HSE06 run on hexagonal ditungsten trinitride, Nb atom occupying a W lattice site, on 1 of 16 sublattice sites finished: density of states within about 0.4 eV of the Fermi level = 0.270 states/eV per atom
LDA run on La₄InCl₅ [P1̄, #2] finished: density of states within about 0.4 eV of the Fermi level = 0.480 states/eV per atom
r²SCAN+D3(BJ) run on TaW₃S₄Se₄ [Imm2, #44], neutral Se on the S site (next to 1 Ta and 2 W), supercell size: 24 atoms finished: density of states within about 0.4 eV of the Fermi level = 0.255 states/eV per atom
r²SCAN+rVV10 run on Hf₆NiPd₅Ga₆ [P3, #143], distant dopant pair finished: density of states within about 0.4 eV of the Fermi level = 0.365 states/eV per atom, interaction energy of the pair (negative for attraction) = 0.016 eV
PBEsol run on RuCo₂NiAl₄ [P4/mmm, #123], Mn atom occupying a Ru lattice site, on 1 of 4 sublattice sites finished: density of states within about 0.4 eV of the Fermi level = 0.490 states/eV per atom, spin polarisation near the Fermi level = -12.40 %, net spin moment of the cell = 2.278 μB, largest spin moment on one atom = 2.267 μB
PBEsol run on Sc₂HfNiCu₂Al₃ [Cm, #8] finished: density of states within about 0.4 eV of the Fermi level = 0.554 states/eV per atom
PBEsol run on Hg₂PoTe [P4/mmm, #123], Ag atom occupying a Po lattice site, on 1 of 8 sublattice sites finished: density of states within about 0.4 eV of the Fermi level = 0.499 states/eV per atom
optPBE-vdW run on L12 Ni₃Ge finished: density of states within about 0.4 eV of the Fermi level = 0.688 states/eV per atom
r2SCAN run on Y₄SiPTe₂ [P2/m, #10], neutral P on the Si site, supercell size: 32 atoms finished: density of states within about 0.4 eV of the Fermi level = 0.304 states/eV per atom
AM05 run on ordered Ta₀.₈₇₅Nb₀.₁₂₅C [P2/m, #10], Si atom occupying a C lattice site (site 4 of 4), on 1 of 16 sublattice sites finished: density of states within about 0.4 eV of the Fermi level = 0.315 states/eV per atom
PBEsol run on UAu₂Al [Pnma, #62], La atom occupying a U lattice site, on 1 of 8 sublattice sites (remark: not the ground state) finished: density of states within about 0.4 eV of the Fermi level = 1.673 states/eV per atom, spin polarisation near the Fermi level = 69.49 %, net spin moment of the cell = 16.12 μB, largest spin moment on one atom = 2.064 μB
HSE06 run on Hf₂Zr₄CN₅ [Pmmm, #47], neutral Zr monovacancy (site 1 of 3), supercell size: 48 atoms finished: density of states within about 0.4 eV of the Fermi level = 0.235 states/eV per atom
mBEEF run on ordered CaMg₁.₅Zn₀.₅ [R3̄m, #166], In atom occupying a Zn lattice site, on 1 of 4 sublattice sites finished: density of states within about 0.4 eV of the Fermi level = 0.596 states/eV per atom
PBEsol run on Ni₂CuAgIn₂ [Amm2, #38] finished: density of states within about 0.4 eV of the Fermi level = 0.438 states/eV per atom
r2SCAN run on ZrMnFeP₂ [I4̄m2, #119], Sc atom occupying a Zr lattice site, on 1 of 5 sublattice sites finished: density of states within about 0.4 eV of the Fermi level = 0.534 states/eV per atom
BEEF-vdW run on Ti₂Si₃ [Fmmm, #69], As atom occupying a Si lattice site (site 1 of 2), on 1 of 18 sublattice sites finished: density of states within about 0.4 eV of the Fermi level = 0.398 states/eV per atom